Computed values

NaRbBi2S4 [C2, #5] by PBEsol (remark: without LO-TO splitting) → ω_max(Γ) 263 cm⁻¹
BaBO3 [P1, #1] by SevenNet-0 (machine-learned potential) (remark: without LO-TO splitting) → ω_max(Γ) 1362 cm⁻¹
Mg2SeTe [P3m1, #156], [0001], [1-100] shear strain component = +4.5% by PBEsol (remark: without LO-TO splitting) → ω_max(Γ) 292 cm⁻¹
RbTe [Pbam, #55] by r2SCAN (remark: without LO-TO splitting) → ω_max(Γ) 165 cm⁻¹